First-principles data

hybrid DFT (HSE06) gives PbCoF4 (C2/m) a harmonic average of the effective mass of holes over crystal directions of 2.563 m_e and a maximum local spin moment of 2.782 Bohr magnetons.
DFT (r2SCAN) predicts that HfTiPt3Ni3 (Fmmm) (at 6 GPa) has a maximum first-shell Ni–neighbour separation r$_{max}$ of 2.740 angstrom and a change in cell volume of -2.437 %.
r2SCAN+rVV10 gives Al$_{4}$GaInSe$_{6}$ (Cm) ([010]–[001] shear strain: +1.12%) a harmonic average of the effective mass of holes over crystal directions of 1.353 m_e.
DFT (r2SCAN) gives SnPdTi$_{6}$ (P3) a mass per unit volume of 6.289 g/cm³, a mean nearest-neighbour (NN) spacing of 2.619 angstrom, a lattice constant a of 7.269 angstrom and a lattice constant c of 8.868 angstrom.